{"formula": "SnPbGe₄S₂Te₄", "sg": "Cm", "case": "biaxially strained by +3% in the (001) plane", "xc": "r2SCAN", "energy relative to the unstrained cell [meV/atom]": 6.798, "mean in-plane stress, positive in tension [GPa]": 1.254}